{"compound": "As dangling-bond centre with one As, one Ga and one In neighbour near the interface of Al2O3 and As-terminated In0.5Ga0.5As(001)", "system": "1.4 Å into the In0.5Ga0.5As from interface 2, the lower As-terminated (001) face of In0.5Ga0.5As against Al2O3, total charge 0, reaction: As-H + H′2 → As-H′ + HH′", "method": "HISS", "remark": "one path at one site in one model; an end point may not be fully relaxed; more than one step, with one saddle converged; not checked against measurements", "reverse barrier [eV]": 1.04}
{"compound": "an O dangling bond (backed by three Hf) near the interface of amorphous HfO2 on monolayer WS2", "system": "1.8 Å into the amorphous HfO2 from interface 1, total charge 0, reaction: O-H + H′2 → O-H′ + HH′", "method": "RPBE", "remark": "one path at one site in one model; an end point may not be fully relaxed; more than one step, with one saddle converged; the path dips below its end; not checked against measurements", "reverse barrier [eV]": 1.08}
{"compound": "Si(110), with one H on each top Si atom", "system": "etch step (*Si)Si(OH)3 + H2O(g) + H2O(g) → *SiH + H2O(g) + Si(OH)4(g) (H2O breaking the last Si-Si back bond, with a second H2O as the proton's relay; once the site has reacted with 2 H2O), 1.25 nm² cell", "method": "rev-vdW-DF2//r²SCAN+rVV10", "remark": "r2SCAN+rVV10 missed its lab check on barriers; a lower path may exist; in some methods the barrier is that of a needless saddle; may include the relief of strain in an etched pit; the relay never takes the proton", "Ea,rev (from an intermediate) [eV]": 3.47}
{"compound": "InP(110) surface without adsorbates", "system": "reaction CBr4(g) → CBr3* + Br* (dissociative adsorption; CBr3 goes to the P atom and Br to the In atom) at two top atoms that face each other across a trough (bare In and bare P), 1.47 nm² supercell", "method": "rev-vdW-DF2//r²SCAN+rVV10", "remark": "r2SCAN+rVV10 missed its lab check on barriers; its electronic state is in doubt; other bonds change too", "reverse barrier [eV]": 1.70}
{"compound": "near-interface dangling-bond defect on a C atom bonded to three Si atoms, in SiO2 on the polar (0001)/(000-1) surfaces of 4H-SiC", "system": "0.8 Å into the 4H-SiC from interface 2, the C face, (000-1), of 4H-SiC against SiO2, total charge 0, reaction: C-F → bare C + F in a nearby bond", "method": "r²SCAN", "remark": "one path at one site in one model; the products have a lower arrangement; a lower spin state wasn't relaxed; not checked against measurements", "reverse barrier [eV]": 0.13}
{"compound": "clean AlAs(001) with a c(4×4)β surface reconstruction", "system": "reaction PH3(g) → PH2* + H* (dissociative adsorption) at the two atoms of one dimer (bare As and bare As), middle dimer in the block, 1.28 nm² in-plane cell", "method": "HSE06-D3(BJ)//r²SCAN+rVV10", "remark": "r2SCAN+rVV10 missed its lab check on barriers; other bonds change too", "reverse barrier [eV]": 0.65}
{"compound": "SiO2(101) surface (α-cristobalite) bearing 4.9 OH/nm² as single silanols", "system": "reaction O-Ru(C5H5)* + H2O → O-Ru(OH)* + CpH (co-reactant's ligand exchange; following O-H* + RuCp2 → O-Ru(C5H5)* + CpH; the grafted Ru is bonded to one O and one OH of the surface), 1.63 nm² supercell", "method": "ωB97M-V//r²SCAN+rVV10", "remark": "r2SCAN+rVV10 missed its lab check on barriers; a lower path may exist; a spin crossing wasn't calculated; the product has a lower form", "Ea,rev (from an intermediate) [eV]": 0.56}
{"compound": "threefold-coordinated Si atom with one dangling bond and three O neighbours, near the interface between SiO2 and Si(001)", "system": "3.1 Å into the amorphous SiO2 from interface 1, total charge 0, reaction: Si-Cl + H2O → Si-OH + HCl", "method": "r²SCAN+rVV10", "remark": "one path at one site in one model; the top is that of the reactants' approach, before the bond breaks; the products have a lower arrangement; not checked against measurements", "reverse barrier [eV]": 0.91}
{"compound": "amorphous Si3N4 with NH2 and NH surface densities of 4.3 and 4.3 nm⁻²", "system": "etch step (*N)3SiF + HCl(g) → (*N)2SiClF + *NH (HCl breaking the Si-N back bond), at the Si atom initially bonded to one F (1.61 Å) and three N (1.74, 1.74, 1.75 Å), 1.74 Å bond cleaved, 1.16 nm² surface cell", "method": "HSE06-D3(BJ)//r²SCAN+rVV10 with a ωB97M-V cluster correction", "remark": "r2SCAN+rVV10 missed its lab check on barriers; a higher saddle may lie on the way; its edge-sharing tetrahedra may be unusually reactive; one patch of a glass that a learned potential made; one site of one small amorphous model; the saddle covers only a later part of the step; the saddle covers only part of the step; the surface is metastable, as it has a lower form", "reverse barrier [eV]": 1.81}
{"compound": "fluorinated wurtzite ZnO(0001), with 5.6 bridging F per nm²", "system": "etch step *ZnF2 + *O + HF(g) + HF(g) → *ZnF2-F + *O-H + HF(g), where F is shared with Zn and Zn (HF splitting its H-F bond over ZnF2 and O, with a second HF as the proton's relay), 1.08 nm² cell", "method": "HSE06-D3(BJ)//r²SCAN+rVV10", "remark": "not checked against measurements; a barrierless path may exist; a higher saddle may lie on the way; other bonds change too; the polar slab has an unscreened field; the product isn't quite the equation's; the saddle covers only a later part of the step; the saddle covers only part of the step", "reverse barrier from the adsorbed products [eV]": 0.26}
{"compound": "an In dangling bond (backed by two P and one O) near the interface of HfO2 on In-terminated InP(001)", "system": "0.9 Å into the InP from interface 2, the lower cation-terminated (001) face of InP against HfO2, total charge 0, reaction: In-H → bare In + H in a nearby bond", "method": "HISS", "remark": "one path at one site in one model; the atom ends bonded to another, not bare; the bonds that change differ from those named; the products have a lower arrangement; not checked against measurements", "reverse barrier [eV]": 0.90, "reaction energy (negative = exothermic) [eV]": 1.17}
{"compound": "F/H-terminated GaN(10-10) (one F per surface Ga, one H per surface N)", "system": "etch step *GaF + HF(g) → *GaF-F + H (on 1 N) (HF splitting its H-F bond), cell area 0.99 nm²", "method": "HSE06-D3(BJ)//r²SCAN+rVV10", "remark": "not checked against measurements; a higher saddle may lie on the way; the saddle covers only a later part of the step; the saddle covers only part of the step", "reverse barrier [eV]": 0.99}
{"compound": "m-HfO2(-111) chlorinated to 9.2 Cl per nm²", "system": "ligand transfer Cl* + Hdmae → dmae* + HCl (dmae = 2-dimethylaminoethoxide), which hands dmae to a top Hf atom (originally bonded to 4 O and 3 Cl), 1.31 nm² supercell", "method": "RPBE//r²SCAN+rVV10", "remark": "r2SCAN+rVV10 missed its lab check on barriers; a far lower form of the product probably exists; a lower path may exist; includes the strain of a crowded layer", "reverse barrier from the adsorbed products [eV]": 0.69}
{"compound": "Ge(100)-(2×1), with one H on each dimer atom", "system": "etch step (*Ge)GeI3 → *GeI + GeI2(g) (GeI2 leaving; once the site has reacted with 2 HI), 1.28 nm² cell", "method": "rev-vdW-DF2//r²SCAN+rVV10", "remark": "r2SCAN+rVV10 missed its lab check on barriers; may include the relief of strain in an etched pit", "reverse barrier from the adsorbed products [eV]": 0.27}
{"compound": "silicon dangling bond back-bonded to three silicon atoms near the interface of HfO2 with Si(001)", "system": "0.6 Å into the Si from interface 1, the upper (001) face of Si against HfO2, total charge 0, reaction: Si-H + HF → Si-F + H2", "method": "HSE", "remark": "one path at one site in one model; an end point may not be fully relaxed; more than one step, with one saddle converged; the path dips below its end; not checked against measurements", "reverse barrier [eV]": 1.71}
{"compound": "chlorinated rutile TiO2(110) (2.6 terminal Cl/nm², 2.6 bridging Cl/nm²)", "system": "etch step *TiCl2 + *O + HF(g) + HF(g) → *TiCl2-F + *O-H + HF(g), where F is shared with Ti (HF splitting its H-F bond over TiCl2 and O, with a second HF as the proton's relay), starting coordination of one Ti at the site: 4 O at 1.83, 1.84, 1.96, 2.01 Å + 2 Cl at 2.47, 2.50 Å, A_cell = 1.15 nm²", "method": "rev-vdW-DF2//r²SCAN+rVV10", "remark": "not checked against measurements; a barrierless path may exist; a higher saddle may lie on the way; includes the strain of a crowded layer; other bonds change too; sensitive to the slab's thickness; the barrier may be largely the molecule's release from another site; the product isn't quite the equation's; the saddle covers only a later part of the step; the saddle covers only part of the step", "reverse barrier from the adsorbed products [eV]": 1.24}